First-principles data

ωB97X-D3(BJ) gives gas-phase SiH4 activation by IrH(PF3)3 through oxidative addition to yield IrH2(SiH3)(PF3)3 a Hirshfeld stockholder charge of the first reactant's iridium atom of -0.23 e, a second reactant's reacting Si–H bond length of 1.48 Å, a MBO of the reacting Si–H bond in reactant 2 of 0.96 and a Si Hirshfeld charge (reactant 2) of 0.29 e. ωB97X-D3(BJ) gives the gas-phase oxidative addition Ir(hfac)(CO) + CH3CH2I -> Ir(C2H5)(hfac)I(CO) (hfac = hexafluoroacetylacetonate) (hfac: hexafluoroacetylacetonate) a Hirshfeld stockholder charge of the first reactant's iridium atom of 0.16 e, a second reactant's reacting C–I bond length of 2.13 Å, a MBO of the reacting C–I bond in reactant 2 of 1.03 and a net atomic charge of the reacting C in reactant 2 by Hirshfeld partitioning of -0.08 e.